First-principles data

According to r2SCAN, Nb₂V₃Ir (space group P6₃/mmc) has a plasma frequency ω_p of 3.00 eV, a root-mean-square Fermi velocity of 2.39 ×10⁵ m/s, an interconnect figure of merit ρλ of 14.4 ×10⁻¹⁶ Ω m², a min. plasma freq. of 2.38 eV, a maximum Drude plasma frequency of 3.96 eV and a ρλ along the most favorable axis of 8.79 ×10⁻¹⁶ Ω m².
According to r2SCAN, Pd₇Bi₃ (space group C2/m) has a plasma frequency ω_p of 3.53 eV, a root-mean-square Fermi velocity of 4.36 ×10⁵ m/s, an interconnect figure of merit ρλ of 18.7 ×10⁻¹⁶ Ω m², a min. plasma freq. of 3.38 eV, a maximum Drude plasma frequency of 3.61 eV and a ρλ along the most favorable axis of 18.0 ×10⁻¹⁶ Ω m².
According to r2SCAN, WFe4Al (space group F-43m) has a plasma frequency ω_p of 3.09 eV, a root-mean-square Fermi velocity of 2.77 ×10⁵ m/s, an interconnect figure of merit ρλ of 14.9 ×10⁻¹⁶ Ω m² and a spin polarization of the current of -13 %.
At the r2SCAN level, La2Ni4Cu5 (space group Fmmm) shows a plasma frequency ω_p of 3.14 eV, a root-mean-square Fermi velocity of 3.76 ×10⁵ m/s, an interconnect figure of merit ρλ of 19.8 ×10⁻¹⁶ Ω m², a min. plasma freq. of 2.77 eV, a maximum Drude plasma frequency of 3.75 eV and a ρλ along the most favorable axis of 14.4 ×10⁻¹⁶ Ω m².
According to r2SCAN, Hf₂TiPd₂Al₅ (space group P4/mbm) has a plasma frequency ω_p of 2.79 eV, a root-mean-square Fermi velocity of 3.36 ×10⁵ m/s, an interconnect figure of merit ρλ of 22.6 ×10⁻¹⁶ Ω m², a min. plasma freq. of 2.75 eV, a maximum Drude plasma frequency of 2.81 eV and a ρλ along the most favorable axis of 22.3 ×10⁻¹⁶ Ω m².
According to r2SCAN, Fe₂RhAu (space group I4/mmm) has a plasma frequency ω_p of 6.04 eV, a root-mean-square Fermi velocity of 5.81 ×10⁵ m/s, an interconnect figure of merit ρλ of 9.96 ×10⁻¹⁶ Ω m², a min. plasma freq. of 5.97 eV, a maximum Drude plasma frequency of 6.07 eV and a ρλ along the most favorable axis of 9.19 ×10⁻¹⁶ Ω m².
According to r²SCAN+rVV10, Sc₅GeBi₄ (space group I4/m) has a plasma frequency ω_p of 3.17 eV, a root-mean-square Fermi velocity of 6.70 ×10⁵ m/s, an interconnect figure of merit ρλ of 34.3 ×10⁻¹⁶ Ω m², a min. plasma freq. of 3.16 eV, a maximum Drude plasma frequency of 3.18 eV and a ρλ along the most favorable axis of 34.2 ×10⁻¹⁶ Ω m².
According to r2SCAN, ScIn₂Sn (space group P4/mmm) has a plasma frequency ω_p of 6.12 eV, a root-mean-square Fermi velocity of 8.56 ×10⁵ m/s, an interconnect figure of merit ρλ of 12.4 ×10⁻¹⁶ Ω m², a min. plasma freq. of 6.06 eV, a maximum Drude plasma frequency of 6.24 eV and a ρλ along the most favorable axis of 12.0 ×10⁻¹⁶ Ω m².
At the r2SCAN level, Y2Ru2B2C (space group C2/m) shows a plasma frequency ω_p of 3.39 eV, a root-mean-square Fermi velocity of 4.33 ×10⁵ m/s, an interconnect figure of merit ρλ of 20.2 ×10⁻¹⁶ Ω m², a min. plasma freq. of 1.73 eV, a maximum Drude plasma frequency of 4.66 eV and a ρλ along the most favorable axis of 11.8 ×10⁻¹⁶ Ω m².
According to r2SCAN, V₃Ir₂Pt (space group Imma) has a plasma frequency ω_p of 4.17 eV, a root-mean-square Fermi velocity of 3.54 ×10⁵ m/s, an interconnect figure of merit ρλ of 11.5 ×10⁻¹⁶ Ω m², a min. plasma freq. of 3.42 eV, a maximum Drude plasma frequency of 5.14 eV and a ρλ along the most favorable axis of 7.40 ×10⁻¹⁶ Ω m².
According to r2SCAN, PdPtB (space group Pmn2₁) has a plasma frequency ω_p of 5.58 eV, a root-mean-square Fermi velocity of 7.69 ×10⁵ m/s, an interconnect figure of merit ρλ of 13.0 ×10⁻¹⁶ Ω m², a min. plasma freq. of 4.19 eV, a maximum Drude plasma frequency of 6.65 eV and a ρλ along the most favorable axis of 8.60 ×10⁻¹⁶ Ω m².
According to r2SCAN, SrAg₂Al₂ (space group I4/mmm) has a plasma frequency ω_p of 5.62 eV, a root-mean-square Fermi velocity of 7.55 ×10⁵ m/s, an interconnect figure of merit ρλ of 12.6 ×10⁻¹⁶ Ω m², a min. plasma freq. of 5.34 eV, a maximum Drude plasma frequency of 6.16 eV and a ρλ along the most favorable axis of 11.5 ×10⁻¹⁶ Ω m².
At the r2SCAN level, Sc3RhAg2 (space group Cmmm) shows a plasma frequency ω_p of 4.71 eV, a root-mean-square Fermi velocity of 4.90 ×10⁵ m/s, an interconnect figure of merit ρλ of 11.4 ×10⁻¹⁶ Ω m², a min. plasma freq. of 4.44 eV, a maximum Drude plasma frequency of 4.88 eV and a ρλ along the most favorable axis of 10.4 ×10⁻¹⁶ Ω m².
According to r2SCAN, YWMnSi₂ (space group I4̄m2) has a plasma frequency ω_p of 2.70 eV, a root-mean-square Fermi velocity of 2.94 ×10⁵ m/s, an interconnect figure of merit ρλ of 21.8 ×10⁻¹⁶ Ω m², a min. plasma freq. of 2.15 eV, a maximum Drude plasma frequency of 2.94 eV and a ρλ along the most favorable axis of 19.7 ×10⁻¹⁶ Ω m².
At the r2SCAN level, GaSb₂O₆ (space group P4₂/mnm) shows a plasma frequency ω_p of 3.02 eV, a root-mean-square Fermi velocity of 4.88 ×10⁵ m/s, an interconnect figure of merit ρλ of 28.7 ×10⁻¹⁶ Ω m², a min. plasma freq. of 2.96 eV, a maximum Drude plasma frequency of 3.04 eV and a ρλ along the most favorable axis of 27.9 ×10⁻¹⁶ Ω m².
At the r2SCAN level, Zr₂Ti₄Zn₃N₃ (space group C2/c) shows a plasma frequency ω_p of 2.26 eV, a root-mean-square Fermi velocity of 2.40 ×10⁵ m/s, an interconnect figure of merit ρλ of 25.5 ×10⁻¹⁶ Ω m², a min. plasma freq. of 1.85 eV, a maximum Drude plasma frequency of 2.57 eV and a ρλ along the most favorable axis of 21.2 ×10⁻¹⁶ Ω m².
At the r2SCAN level, Sc₃Cu₄Ge₂Si₂ (space group Immm) shows a plasma frequency ω_p of 3.15 eV, a root-mean-square Fermi velocity of 5.32 ×10⁵ m/s, an interconnect figure of merit ρλ of 28.7 ×10⁻¹⁶ Ω m², a min. plasma freq. of 2.40 eV, a maximum Drude plasma frequency of 3.85 eV and a ρλ along the most favorable axis of 21.4 ×10⁻¹⁶ Ω m².
At the r2SCAN level, HfZr₃Sb₄ (space group R3) shows a plasma frequency ω_p of 3.75 eV, a root-mean-square Fermi velocity of 5.39 ×10⁵ m/s, an interconnect figure of merit ρλ of 20.1 ×10⁻¹⁶ Ω m², a min. plasma freq. of 3.74 eV, a maximum Drude plasma frequency of 3.77 eV and a ρλ along the most favorable axis of 19.9 ×10⁻¹⁶ Ω m².
At the r2SCAN level, Sc₈P₃Te₃S (space group R3̄m) shows a plasma frequency ω_p of 2.34 eV, a root-mean-square Fermi velocity of 3.07 ×10⁵ m/s, an interconnect figure of merit ρλ of 30.4 ×10⁻¹⁶ Ω m², a min. plasma freq. of 1.37 eV, a maximum Drude plasma frequency of 2.69 eV and a ρλ along the most favorable axis of 23.4 ×10⁻¹⁶ Ω m².
At the r2SCAN level, Cu₃Si (space group P6₃/mmc) shows a plasma frequency ω_p of 6.50 eV, a root-mean-square Fermi velocity of 9.03 ×10⁵ m/s, an interconnect figure of merit ρλ of 10.7 ×10⁻¹⁶ Ω m², a min. plasma freq. of 5.48 eV, a maximum Drude plasma frequency of 6.95 eV and a ρλ along the most favorable axis of 9.55 ×10⁻¹⁶ Ω m².
According to r2SCAN, PdCu2Zn5 (space group I4/mmm) has a plasma frequency ω_p of 8.04 eV, a root-mean-square Fermi velocity of 11.3 ×10⁵ m/s, an interconnect figure of merit ρλ of 8.88 ×10⁻¹⁶ Ω m², a min. plasma freq. of 7.33 eV, a maximum Drude plasma frequency of 8.37 eV and a ρλ along the most favorable axis of 8.40 ×10⁻¹⁶ Ω m².
According to r2SCAN, Ca4In5Sn2 (space group P2/m) has a plasma frequency ω_p of 4.41 eV, a root-mean-square Fermi velocity of 6.34 ×10⁵ m/s, an interconnect figure of merit ρλ of 17.6 ×10⁻¹⁶ Ω m², a min. plasma freq. of 3.41 eV, a maximum Drude plasma frequency of 5.80 eV and a ρλ along the most favorable axis of 11.2 ×10⁻¹⁶ Ω m².
At the r2SCAN level, Mg₄Pd₂InGa (space group P6̄m2) shows a plasma frequency ω_p of 5.94 eV, a root-mean-square Fermi velocity of 8.95 ×10⁵ m/s, an interconnect figure of merit ρλ of 13.3 ×10⁻¹⁶ Ω m², a min. plasma freq. of 4.21 eV, a maximum Drude plasma frequency of 6.64 eV and a ρλ along the most favorable axis of 11.2 ×10⁻¹⁶ Ω m².
At the r2SCAN level, BaSrZn₂Si₂ (space group P3̄m1) shows a plasma frequency ω_p of 2.01 eV, a root-mean-square Fermi velocity of 4.31 ×10⁵ m/s, an interconnect figure of merit ρλ of 57.8 ×10⁻¹⁶ Ω m², a min. plasma freq. of 1.02 eV, a maximum Drude plasma frequency of 2.35 eV and a ρλ along the most favorable axis of 44.1 ×10⁻¹⁶ Ω m².
At the r2SCAN level, SrNiSn (space group P4/nmm) shows a plasma frequency ω_p of 3.67 eV, a root-mean-square Fermi velocity of 3.94 ×10⁵ m/s, an interconnect figure of merit ρλ of 15.1 ×10⁻¹⁶ Ω m², a min. plasma freq. of 2.19 eV, a maximum Drude plasma frequency of 4.23 eV and a ρλ along the most favorable axis of 11.4 ×10⁻¹⁶ Ω m².
At the r2SCAN level, Pd₃InP (space group P1) shows a plasma frequency ω_p of 3.10 eV, a root-mean-square Fermi velocity of 4.99 ×10⁵ m/s, an interconnect figure of merit ρλ of 27.6 ×10⁻¹⁶ Ω m², a min. plasma freq. of 2.67 eV, a maximum Drude plasma frequency of 3.63 eV and a ρλ along the most favorable axis of 21.0 ×10⁻¹⁶ Ω m².
According to r2SCAN, NbNi₃Al₂ (space group P4/mmm) has a plasma frequency ω_p of 6.22 eV, a root-mean-square Fermi velocity of 5.42 ×10⁵ m/s, an interconnect figure of merit ρλ of 7.26 ×10⁻¹⁶ Ω m², a min. plasma freq. of 4.81 eV, a maximum Drude plasma frequency of 6.81 eV and a ρλ along the most favorable axis of 6.09 ×10⁻¹⁶ Ω m².
According to r2SCAN, Fe2Rh5ZnB2 (space group P4/mbm) has a plasma frequency ω_p of 3.50 eV, a root-mean-square Fermi velocity of 4.01 ×10⁵ m/s, an interconnect figure of merit ρλ of 18.7 ×10⁻¹⁶ Ω m², a min. plasma freq. of 2.53 eV, a maximum Drude plasma frequency of 4.89 eV and a ρλ along the most favorable axis of 9.48 ×10⁻¹⁶ Ω m².
At the r2SCAN level, Ca6Pt2O (space group P21/c) shows a plasma frequency ω_p of 2.05 eV, a root-mean-square Fermi velocity of 3.43 ×10⁵ m/s, an interconnect figure of merit ρλ of 43.0 ×10⁻¹⁶ Ω m², a min. plasma freq. of 1.88 eV, a maximum Drude plasma frequency of 2.36 eV and a ρλ along the most favorable axis of 33.1 ×10⁻¹⁶ Ω m².
According to r2SCAN, NbPd₁₄Zn (space group P4/mmm) has a plasma frequency ω_p of 3.80 eV, a root-mean-square Fermi velocity of 3.06 ×10⁵ m/s, an interconnect figure of merit ρλ of 13.0 ×10⁻¹⁶ Ω m², a min. plasma freq. of 3.40 eV, a maximum Drude plasma frequency of 3.99 eV and a ρλ along the most favorable axis of 12.4 ×10⁻¹⁶ Ω m².
According to r2SCAN, La5CoAu2 (space group Pbam) has a plasma frequency ω_p of 2.27 eV, a root-mean-square Fermi velocity of 2.29 ×10⁵ m/s, an interconnect figure of merit ρλ of 23.7 ×10⁻¹⁶ Ω m², a min. plasma freq. of 1.84 eV, a maximum Drude plasma frequency of 2.80 eV and a ρλ along the most favorable axis of 17.1 ×10⁻¹⁶ Ω m².
At the r2SCAN level, Mn₂CoIr₉ (space group P4/mmm) shows a plasma frequency ω_p of 4.41 eV, a root-mean-square Fermi velocity of 3.36 ×10⁵ m/s, an interconnect figure of merit ρλ of 9.74 ×10⁻¹⁶ Ω m², a min. plasma freq. of 3.03 eV, a maximum Drude plasma frequency of 4.95 eV and a ρλ along the most favorable axis of 7.79 ×10⁻¹⁶ Ω m².